- amorphous InGaZnO4, Ga atom (bonded to 4 O; 2.51 Å from the defect) at interstitial H (charge +1; as a hydroxyl; nearest metals Zn at 2.4 Å, Ga at 2.5 Å, In at 2.8 Å, In at 2.9 Å and Zn at 2.9 Å): HSE06 on r2SCAN geometries (remark: such values missed their lab check; a learned potential made the glass; includes a lasting rearrangement of the glass; the sign means little, as η is near 1) ⁷¹Ga quadrupolar coupling constant C_Q 6.2 MHz
- amorphous oxide of In and Ga in the atomic ratio 1:2, Ga atom (bonded to 5 O; 3.93 Å from the defect) at interstitial H (charge +1; as a hydroxyl; nearest metals Ga at 2.5 Å, Ga at 2.6 Å, In at 2.7 Å, Ga at 2.7 Å and In at 2.9 Å): r²SCAN (remark: such values missed their lab check; a learned potential made the glass; includes a lasting rearrangement of the glass) ⁷¹Ga quadrupolar coupling constant C_Q 18.7 MHz, quadrupolar asymmetry 0.88
- amorphous Ga2O3, Ga atom (bonded to 5 O; 3.72 Å from the defect) at interstitial H (charge -1; as a hydroxyl; nearest metals Ga at 2.4 Å, Ga at 2.6 Å, Ga at 2.7 Å, Ga at 2.8 Å and Ga at 2.9 Å): LAK on r2SCAN geometries (remark: such values missed their lab check; a learned potential made the glass; metals trap two of the electrons, and in HSE06 such forms are almost never as stable as charge +1; includes a lasting rearrangement of the glass) ⁷¹Ga quadrupolar coupling constant C_Q 8.9 MHz
- amorphous In-Ga-Zn oxide (In:Ga:Zn = 2:1:1), Ga atom (with a share of the trapped electrons; neighbours O at 1.84, 1.96 and 2.04 Å; nearest metal In at 2.66 Å; 1.62 Å from the defect) at an O vacancy holding one H (charge -1; as H on metal; the missing O was bonded to 3 In and 1 Zn; nearest metals Ga at 1.6 Å, In at 1.7 Å, In at 2.4 Å, Zn at 3.0 Å and In at 3.6 Å): LAK on r2SCAN geometries (remark: such values missed their lab check; a learned potential made the glass; metals trap two of the electrons, and in HSE06 such forms are almost never as stable as charge +1) ⁷¹Ga quadrupolar coupling constant C_Q -26.9 MHz, quadrupolar asymmetry 0.74